Computed values

Q: What does rVV10 give for C4H12Si in Pnma (at 8 GPa)?
A: The average volume per atom is 6.6 Å3/atom.

Task: estimate the r2SCAN result for Zr4Pd5In in P4/mmm (+1% uniaxial deformation along [110]).
Answer: a 3.378 angstrom, unit-cell edge length c 16.25 angstrom, D_calc 9.061 g/cm^3, ⟨dNN⟩ 2.854 angstrom, minimum distance from Zr to its nearest neighbors 2.812 angstrom and distance from zirconium to the furthest atom in its first coordination sphere 3.378 angstrom

Q: What does PBEsol give for Tl2SbBi in F-43m?
A: The average volume per atom is 38.5 Å3/atom.

Task: estimate the PBEsol result for Cs2TeCl4I2 in I4/m.
Answer: elastic stiffness c13 9.17 GPa, elastic stiffness c33 12.02 GPa, elastic stiffness c44 6.29 GPa, Hill-averaged Poisson ratio 0.299, polycrystalline longitudinal elastic wave velocity vl 2.103 km/s and speed of sound (shear waves, polycrystal) 1.126 km/s

Q: What does r2SCAN give for Y4Ir7Si6 in Im-3m?
A: The E_form is -1.10 eV atom⁻¹.

Q: What does SevenNet-l3i5 (machine-learned potential) give for NaAlCr2O8 in C2/m (remark: without LO-TO splitting)?
A: The maximum zone-center phonon frequency (no LO-TO splitting) is 1041 cm-1.

Task: estimate the PET-OMAD-S (machine-learned potential) result for LaOs2Cd2C in P4/mmm (remark: without LO-TO splitting).
Answer: maximum zone-center phonon frequency (no LO-TO splitting) 480 cm-1

Q: What does r2SCAN-L give for Cs2KSbF6 in Fm-3m?
A: The average volume per atom is 21.1 Å3/atom.

Task: estimate the PBEsol result for In3GaSb4 in I2_12_12_1.
Answer: total energy with respect to the P-4m2-ordered phase -4.229 meV per atom

Q: What does PBEsol give for UNi2P2 in I4/mmm (+2.25% uniaxial deformation along [110])?
A: The a is 3.752 angstrom, the unit-cell edge length c is 9.703 angstrom, the D_calc is 10.15 g/cm^3, the ⟨dNN⟩ is 2.379 angstrom, the minimum distance from P to its nearest neighbors is 2.255 angstrom and the distance from phosphorus to the furthest atom in its first coordination sphere is 2.347 angstrom.

Task: estimate the PET-MAD-S 1.6 (machine-learned potential) result for Na2CdSiS4 in I-42m.
Answer: min. optical phonon freq. at Γ (imag. as negative) 58.22 cm-1

Task: estimate the MACE-MPA-0 (machine-learned potential) result for Y5SiSe4 in I4/m (remark: without LO-TO splitting).
Answer: maximum zone-center phonon frequency (no LO-TO splitting) 308 cm-1